Simulation summary

formula & symmetry & functional & remark & energy of mixing from YScO2 and InScO2 in the R-3m structure [meV/atom] \\
\hline
Y2InSc3O6 & C2/m & AM05 & doubtful: it includes the strain energy of another functional's geometry & 25.40 \\